Within HSE06 hybrid DFT, vanadium in an interstitial position in monoclinic HfO<sub>2</sub> (P2<sub>1</sub>/c) (at the lowest point of the migration energy curve) (remark: a rival form or path lies close; the supercell may bias an open shell's anisotropy; not checked against measurements) is found to have a lowest eigenvalue of the elastic dipole tensor in charge state +2, with the Fermi level at the VBM (positive for lattice expansion) of -3.9 eV, a median eigenvalue of P<sub>ij</sub> for q = +2 and E<sub>F</sub> = E<sub>v</sub> (positive = lattice expansion) of 12.1 eV and a P<sub>1</sub> in the +2 charge state for E<sub>F</sub> = E<sub>v</sub> (elastic dipole principal values ordered P<sub>1</sub> ≥ P<sub>2</sub> ≥ P<sub>3</sub>, positive for dilatation of the crystal) of 19.7 eV. Within PBE0-D3(BJ), the gas-phase reaction Al(OtBu)3 + NH3 → Al(NH2)(OtBu)2 + tBuOH (remark: not checked against measurements; the saddle lies below the separated products; the reactants first form a complex; the barrier from the reactants' complex may be much higher) is found to have a Δ‡H (one step, 298 K, from separated reactants) of -44.4 kJ mol⁻¹ and a S(TS) − ΣS(separated reactants) at 298 K and 1 bar, one step of -153 J/(mol K). Within detailed balance with unit sticking on r2SCAN+rVV10//rev-vdW-DF2, the SiBrCl<sub>3</sub> adsorbate on a Si/Ti-terminated (131) slab of C54-type TiSi<sub>2</sub> (bulk axes a < b < c) (remark: the same calculation in rev-vdW-DF2 missed its lab check on binding energies) is found to have a lg(k<sub>des</sub>/s⁻¹) at T = 200 °C of 7.1, a lg(k<sub>des</sub>/s⁻¹) at T = 300 °C of 8.6 and a lg(k<sub>des</sub>/s⁻¹) at T = 400 °C of 9.7. the TaN(10-11) surface reaction Ta(NH<sub>3</sub>)Cl<sub>2</sub>* → Ta(NH<sub>2</sub>)Cl<sub>2</sub>* + H* (ε phase, N-terminated slab) was studied in optB88-vdW//rev-vdW-DF2 (remark: the same calculation in rev-vdW-DF2 missed its lab check), where its E<sub>a</sub> from the adsorbed reactant equals 0.74 eV. gaseous GeI3⁻ (singlet, anion of: triiodogermyl radical) was studied in ωB97X-D3(BJ), where its r(Ge-I) (center to ligand) equals 2.637 Å and its θ(I–Ge–I) equals 98 °. Within optB86b-vdW on r2SCAN geometries, Ag migration by the vacancy mechanism in TaSi2 (P6222) (on Si's site, paired with a vacancy of Si, rich limits set by the pure elements or spontaneous vacancies, ignoring other compounds) (remark: the same calculation in r2SCAN missed its lab check; diffusion in real samples may be far faster) is found to have an E<sub>a</sub> for diffusion, equilibrium c<sub>v</sub>, Ta-rich of 2.08 eV and an E<sub>a</sub> for diffusion, equilibrium c<sub>v</sub>, Si-rich of 2.76 eV. An O atom (neighbours Ga at 1.85 Å (which has 4 O), In at 2.08 Å (5 O), In at 2.19 Å (4 O); 3.57 Å from the defect) at an O vacancy (charge 0; the missing O was bonded to 1 In, 1 Ga and 2 Zn; nearest metals Zn at 1.6 Å, In at 1.9 Å, Zn at 2.3 Å, Ga at 2.5 Å and Zn at 3.2 Å) in amorphous phase of In-Ga-Zn-O with 1:1:2 cation stoichiometry (1 eV broadening, energies calibrated against the measured ZnO peak) was studied in LAK with a full core hole on r2SCAN geometries (remark: not checked against measurements; a learned potential made the glass; it may ionize in a larger cell; includes a lasting rearrangement of the glass), where its peak absorption cross section at the oxygen K edge (1st peak out of 3) equals 1.10 Mb, its O K-edge XAS peak cross-section (peak 2 of 3) equals 0.82 Mb and its O K-edge XAS peak height (absolute cross section, 3rd of 3 peaks) equals 0.35 Mb. Within scalar-relativistic r2SCAN, an isolated neutral Ne–Zr atom pair (most stable electronic state found) is found to have an energy of the second-lowest electron configuration found relative to the lowest at r = 2 Å of 0.09 eV, an energy of the second-lowest electron configuration found relative to the lowest at r = 2.2 Å of 0.23 eV, an energy of the second-lowest electron configuration found relative to the lowest at r = 2.4 Å of 0.21 eV, an energy of the second-lowest electron configuration found relative to the lowest at r = 2.6 Å of 0.16 eV and an energy of the second-lowest electron configuration found relative to the lowest at r = 2.8 Å of 0.11 eV. Within r2SCAN+rVV10 on rescaled r2SCAN geometries, IrSi (Pnma) is found to have a formation energy from the elements of -0.74 eV atom⁻¹. Measurements on it find a formation enthalpy of -134 kJ/mol (298 K). a RhAl/Hf<sub>0.5</sub>Zr<sub>0.5</sub>O<sub>2</sub>/RhAl capacitor (polar Pca2_1 (001) film, (110) electrodes, short-circuited) (8 cation planes thick, ordered alloy, CsCl-type RhAl strained to fit the film, abrupt single-domain model, polarization counted from cubic fluorite, polarized from bottom to top, with one O vacancy in the outermost layer at the bottom interface, one per 79 Å², neutral cell) was studied in LDA on r2SCAN+rVV10 geometries (remark: not checked against measurements), where its vacancy creation energy referred to O<sub>2</sub> at 0 K, with no correction equals 3.62 eV. Cl on C's site next to a vacancy of Si in 4H-SiC (P63mc) (4H polytype, charge +2, spin 3/2, on the hexagonal site of Si and the quasi-cubic site of C, about Cs symmetry, nucleus: Si with 4 C at 1.84 to 1.90 Å, 1.84 Å from the atom with the most spin) was studied in PBEsol on HSE06 geometries (remark: a state with opposed spins is lower; the ground state is unsure), where its net unpaired spin inside the atomic Voronoi polyhedron equals 0.016 electrons. The removal of one surface atom as PH3(g) on InP(110) slab, initially bare, with H surface coverage of 5.4 atoms per square nanometre (1.47 nm² slab cell) was studied in r2SCAN+rVV10 (remark: not checked against measurements; an upper bound), where its energy required for removal at the least strongly held site found, any ligands being taken from the surface equals 1.59 eV. Within LAK on r2SCAN geometries, an H that isn't a hydroxyl's at an O vacancy holding one H (charge 0; with one electron trapped on metals) in a-GaZnO (Ga:Zn = 1:5) (remark: not checked against measurements; a learned potential made the glass; such forms are almost never the stable ones; some sites may ionize in a larger cell; some sites aren't minima in HSE06) is found to have a ⟨a<sub>iso</sub>(¹H)⟩ over 11 sites of 52 MHz, a ¹H hyperfine Fermi contact term (minimum over 11 sites) of 5 MHz, a ¹H Fermi contact hyperfine coupling (highest of 11 sites) of 201 MHz and a 1σ scatter of the ¹H Fermi contact coupling over 11 sites of 56 MHz. Si(100)-(2×1), with one H on each dimer atom, after replacing 1.7 H per nm² by Cl (1.18 nm² cell) was studied in HSE06//r2SCAN+rVV10 (remark: r2SCAN+rVV10 missed its lab check on level shifts), where its vacuum potential energy step change from the unmodified surface, relative to the deep-slab potential equals 0.41 eV. The band of the N-H stretch of weakly hydrogen-bonded NH2 bonded to Hf and Si (one mode per cell) at the reacting site after the step N-H* + Hf(NEtMe)4 → N-Hf(NEtMe)3* + HNEtMe on alpha-cristobalite SiO<sub>2</sub> (101) surface carrying 4.9 × 10¹⁴ NH<sub>2</sub>/cm² (1.6 nm² per periodic cell) was studied in DFT (PBEsol) (remark: not checked against measurements; one of several forms of this termination; the product may have lower forms), where its integrated IR absorption intensity per cell, polarised along the surface normal equals 0.7 km/mol. polar orthorhombic (Pca21) ZrO<sub>2</sub> with Mg on 3.12% of the cation sites and compensating vacancies on 1.56% of the O sites ((111) film, +3% biaxial strain, Zr<sub>31</sub>MgO<sub>63</sub> SQS cell, homogeneous polarization switching via Pbcm with O crossing the cation planes) was studied in r2SCAN meta-GGA (remark: not checked against measurements; the polar phase is strongly distorted), where its energy barrier to polarisation reversal, ΔE<sub>b</sub> equals 160.2 meV per formula unit, its end-point energy difference of the switching path (final minus initial) at fixed dopant arrangement equals -5.1 meV per formula unit and its half of the polarisation reversal 2P_s along the c-axis equals 78.0 μC cm⁻².